Simulation summary

compound; symmetry; case; functional; result
Hf-Pd compound Hf3Pd; P4/mmm; -; PBEsol+DMFT; "maximum long-time d-shell magnetic moment in the paramagnetic phase 0.004 μB; maximum instantaneous local moment of a d shell 0.793 μB; m*/m_band 1.004"
Ta-W-Ti compound Ta2WTi; Fm-3m; -; PBEsol+DMFT; "maximum long-time d-shell magnetic moment in the paramagnetic phase 0.313 μB; maximum instantaneous local moment of a d shell 1.643 μB; m*/m_band 1.113"
SrCuO6I; P312; -0.75% uniaxial strain parallel to [1-100]; PBEsol+DMFT; "maximum long-time d-shell magnetic moment in the paramagnetic phase 1.563 μB; maximum instantaneous local moment of a d shell 1.656 μB"
Ru-Pb compound RuPb2; I4/mcm; -; PBEsol+DMFT; "maximum long-time d-shell magnetic moment in the paramagnetic phase 0.210 μB; maximum instantaneous local moment of a d shell 1.502 μB; m*/m_band 1.222"
Ti-Mo-Al compound Ti2MoAl5; Pmmm; -; PBEsol+DMFT; "maximum long-time d-shell magnetic moment in the paramagnetic phase 0.211 μB; maximum instantaneous local moment of a d shell 1.744 μB; m*/m_band 1.144"
Pd2Au2Sn; I4/mmm; on the lattice of Pd2Au2Al; PBEsol+DMFT; "maximum long-time d-shell magnetic moment in the paramagnetic phase 0.017 μB; maximum instantaneous local moment of a d shell 0.654 μB; m*/m_band 1.012"
half-Heusler ZrPdSn; -; -; PBEsol+DMFT; "maximum long-time d-shell magnetic moment in the paramagnetic phase 0.000 μB; maximum instantaneous local moment of a d shell 0.806 μB"
calcium ruthenium oxide (CaRuO4); I41/a; -1% (001) biaxial strain; PBEsol+DMFT; "maximum long-time d-shell magnetic moment in the paramagnetic phase 1.244 μB; maximum instantaneous local moment of a d shell 1.934 μB"
L21 Co2MnGa; -; -0.8% uniaxial strain parallel to [110]; PBEsol+DMFT; "maximum long-time d-shell magnetic moment in the paramagnetic phase 3.268 μB; maximum instantaneous local moment of a d shell 3.485 μB"
MoMnIrNi; Pmmm; -; PBEsol+DMFT; "maximum long-time d-shell magnetic moment in the paramagnetic phase 1.807 μB; maximum instantaneous local moment of a d shell 2.635 μB; m*/m_band 2.950"
Ca2Co2BSi; C2/m; -; PBEsol+DMFT; "maximum long-time d-shell magnetic moment in the paramagnetic phase 0.132 μB; maximum instantaneous local moment of a d shell 1.350 μB; m*/m_band 1.220"
scandium manganese silicide (ScMn2Si2); I4/mmm; with the lattice vectors of ErMn2Si2; PBEsol+DMFT; "maximum long-time d-shell magnetic moment in the paramagnetic phase 1.913 μB; maximum instantaneous local moment of a d shell 2.590 μB"